Task: estimate the DFT (LDA) result for a 2D sheet of chromium antimony trisulfide (CrSbS3) (+2.4% in-plane biaxial strain).
Answer: DOS within ~0.2 eV of EF 0.532 states/eV per atom, spin polarization near EF 76.50 % and largest atomic spin magnetic moment 2.452 Bohr magnetons

Task: estimate the optB88-vdW result for TiMoS2Se2 [P3m1] (on the lattice of WMoS2Se2).
Answer: DOS within ~0.2 eV of EF 0.221 states/eV per atom

Task: estimate the DFT-r2SCAN result for Au4PbSiP4 [Amm2].
Answer: DOS within ~0.2 eV of EF 0.249 states/eV per atom

Task: estimate the DFT (LDA) result for tetragonal SnPbGe2 [P-4m2].
Answer: DOS within ~0.2 eV of EF 0.119 states/eV per atom

Task: estimate the DFT (LDA) result for a sheet of CrSe2 (+4% uniaxial strain in its plane, at right angles to a shortest lattice vector, other dimensions held).
Answer: DOS within ~0.2 eV of EF 0.841 states/eV per atom, spin polarization near EF 87.64 %, largest atomic spin magnetic moment 2.303 Bohr magnetons, E(ε) − E(0) 9.190 meV atom⁻¹ and 2D uniaxial stress σ (positive in tension) 2.251 N/m

Task: estimate the DFT-PBEsol result for orthorhombic Ti3MoSi3Ge [Pmm2] ((001) biaxial strain, ε = +1.2%).
Answer: DOS within ~0.2 eV of EF 0.610 states/eV per atom, E(ε) − E(0) 1.830 meV atom⁻¹ and ⟨σ∥⟩ (tension positive) 2.080 GPa

Task: estimate the BLYP result for SrZnVO4 [I4mm].
Answer: DOS within ~0.2 eV of EF 0.503 states/eV per atom, spin polarization near EF 78.68 % and largest atomic spin magnetic moment 0.673 Bohr magnetons

Task: estimate the DFT-PBEsol result for FePt2Au [P4/mmm] (on the lattice of FePt2Ni) (remark: doubtful).
Answer: DOS within ~0.2 eV of EF 0.962 states/eV per atom